First-principles data

[PBEsol] ReW4 (0001) [R-3m, #166], 4.5 Å slab: DOS within ~0.2 eV of E_F = 1.095 states/eV per atom
[PBEsol] RuScP [P-62m, #189], neutral Ru monovacancy (V(Ru)), 27 atoms per supercell, pure elements as reference (remark: doubtful: it includes the strain energy of another functional's geometry): E_f = 1.48 eV
[PBEsol] ordered Ga0.2Al0.8N [R3m, #160], neutral antisite Ga on the Al sublattice (Ga(Al)) (site 4 of 4), supercell size: 40 atoms: mean outward relaxation of the nearest neighbours around the defect = 0.045 angstrom, largest displacement of a host atom = 0.051 angstrom
[revPBE] AlGaInAs3 (11-20) [P3m1, #156], 8.2 Å slab: IP = 4.91 eV